Calculated properties

| compound | symmetry | system | theory | result |
|---|---|---|---|---|
| CN8Si5 | I-4 | -0.5% uniaxial deformation along [001] | PET-OMat-S (machine-learned potential) | E_strain 0.229 meV/atom; σ (uniaxial, tension positive) -1.650 GPa |
| InN6Sc5 | P2/m | -2% uniaxial deformation along [010] | GGA-PBE | cell parameter a 5.594 Å; unit cell dimension b 3.154 Å; cell length c 7.890 Å; density 5.053 g/cm^3; mean nearest-neighbor separation 2.235 Å; minimum distance from N to its nearest neighbors 2.211 Å |